Ba6N3I2Cl (P-3m1)
functional: r2SCAN+rVV10
n-type DOS effective mass: 1.4 mₑ
effective conduction band density of states (300 K): 4.3e+19 cm⁻³
energy distance from the lowest conduction band to the next: 0.08 eV
mh: 2.3 mₑ
hole density-of-states effective mass: 4.9 mₑ
effective DOS Nv (T = 300 K): 2.7e+20 cm⁻³

Ag2Br2CsF (P2_1/m, #11)
functional: r2SCAN+rVV10
n-type DOS effective mass: 0.34 mₑ
effective conduction band density of states (300 K): 5e+18 cm⁻³
energy distance from the lowest conduction band to the next: 2.58 eV
mh: 1.7 mₑ
hole density-of-states effective mass: 2.5 mₑ
effective DOS Nv (T = 300 K): 9.9e+19 cm⁻³

ErHoSe4Tl2 (P2/m, #10)
functional: r2SCAN+rVV10
n-type DOS effective mass: 2.4 mₑ
effective conduction band density of states (300 K): 9.3e+19 cm⁻³
energy distance from the lowest conduction band to the next: 0.00 eV
mh: 0.28 mₑ
hole density-of-states effective mass: 0.31 mₑ
effective DOS Nv (T = 300 K): 4.3e+18 cm⁻³

Ca2SnS4 (Ama2)
functional: r2SCAN+rVV10
n-type DOS effective mass: 0.70 mₑ
effective conduction band density of states (300 K): 1.5e+19 cm⁻³
energy distance from the lowest conduction band to the next: 0.19 eV
mh: 1.4 mₑ
hole density-of-states effective mass: 3.0 mₑ
effective DOS Nv (T = 300 K): 1.3e+20 cm⁻³

CH8BN (Pnma, #62)
functional: r2SCAN+rVV10
n-type DOS effective mass: 1.2 mₑ
effective conduction band density of states (300 K): 3.3e+19 cm⁻³
energy distance from the lowest conduction band to the next: 0.00 eV
mh: 2.7 mₑ
hole density-of-states effective mass: 5.5 mₑ
effective DOS Nv (T = 300 K): 3.2e+20 cm⁻³

orthorhombic O5Sm2Ti
functional: r²SCAN
n-type DOS effective mass: 4.9 mₑ
effective conduction band density of states (300 K): 2.8e+20 cm⁻³
energy distance from the lowest conduction band to the next: 0.00 eV
mh: 2.4 mₑ
hole density-of-states effective mass: 7.4 mₑ
effective DOS Nv (T = 300 K): 5.1e+20 cm⁻³

lead monoselenide (Cm, #8)
functional: r2SCAN+rVV10
n-type DOS effective mass: 0.60 mₑ
effective conduction band density of states (300 K): 1.2e+19 cm⁻³
energy distance from the lowest conduction band to the next: 0.48 eV
mh: 0.52 mₑ
hole density-of-states effective mass: 2.4 mₑ
effective DOS Nv (T = 300 K): 9.3e+19 cm⁻³
lab value: PbSe (Fm-3m): hole mass 0.34 m_e (weighted average)

ScHfTaO6 (P42nm)
functional: r²SCAN
n-type DOS effective mass: 6.1 mₑ
effective conduction band density of states (300 K): 3.8e+20 cm⁻³
energy distance from the lowest conduction band to the next: 0.00 eV
mh: 2.1 mₑ
hole density-of-states effective mass: 2.1 mₑ
effective DOS Nv (T = 300 K): 7.5e+19 cm⁻³

CoO9Sb2Sr3 (C2/m, #12)
functional: r2SCAN+U
n-type DOS effective mass: 0.42 mₑ
effective conduction band density of states (300 K): 6.7e+18 cm⁻³
CB1–CB2 separation within the CBM spin channel: 1.34 eV
mh: 10 mₑ
hole density-of-states effective mass: 8.5 mₑ
effective DOS Nv (T = 300 K): 6.2e+20 cm⁻³

CN2Pm2S2 (C2/m, #12)
functional: r²SCAN
n-type DOS effective mass: 3.2 mₑ
effective conduction band density of states (300 K): 1.5e+20 cm⁻³
energy distance from the lowest conduction band to the next: 0.62 eV
mh: 1.5 mₑ
hole density-of-states effective mass: 4.0 mₑ
effective DOS Nv (T = 300 K): 2e+20 cm⁻³

Tutton salt Tl2Cu(SO4)2·6H2O
functional: r²SCAN
n-type DOS effective mass: 15 mₑ
effective conduction band density of states (300 K): 1.4e+21 cm⁻³
CB1–CB2 separation within the CBM spin channel: 0.00 eV
energy distance to the bottom of the conduction band of opposite spin: 2.79 eV
hole density-of-states effective mass: 17 mₑ
effective DOS Nv (T = 300 K): 1.8e+21 cm⁻³

O3RbTiTl (Cmcm, #63)
functional: r²SCAN
n-type DOS effective mass: 2.5 mₑ
effective conduction band density of states (300 K): 1e+20 cm⁻³
energy distance from the lowest conduction band to the next: 0.59 eV
mh: 2.3 mₑ
hole density-of-states effective mass: 6.5 mₑ
effective DOS Nv (T = 300 K): 4.2e+20 cm⁻³

AgMoTeO6 (P-31c)
functional: r²SCAN
n-type DOS effective mass: 6.8 mₑ
effective conduction band density of states (300 K): 4.4e+20 cm⁻³
CB1–CB2 separation within the CBM spin channel: 0.00 eV
mh: 2.3 mₑ
hole density-of-states effective mass: 4.6 mₑ
effective DOS Nv (T = 300 K): 2.5e+20 cm⁻³

ClO3Tc (P2_1/c, #14)
functional: r2SCAN+rVV10
n-type DOS effective mass: 6.4 mₑ
effective conduction band density of states (300 K): 4.1e+20 cm⁻³
energy distance from the lowest conduction band to the next: 0.00 eV
mh: 6.5 mₑ
hole density-of-states effective mass: 7.3 mₑ
effective DOS Nv (T = 300 K): 5e+20 cm⁻³

stannic selenide (I-42d, #122)
functional: r2SCAN+rVV10
n-type DOS effective mass: 0.22 mₑ
effective conduction band density of states (300 K): 2.6e+18 cm⁻³
energy distance from the lowest conduction band to the next: 0.70 eV
mh: 0.83 mₑ
hole density-of-states effective mass: 0.93 mₑ
effective DOS Nv (T = 300 K): 2.2e+19 cm⁻³

K2U7O22 (Pbam)
functional: r²SCAN
n-type DOS effective mass: 26 mₑ
effective conduction band density of states (300 K): 3.3e+21 cm⁻³
energy distance from the lowest conduction band to the next: 0.00 eV
mh: 6.9 mₑ
hole density-of-states effective mass: 7.8 mₑ
effective DOS Nv (T = 300 K): 5.4e+20 cm⁻³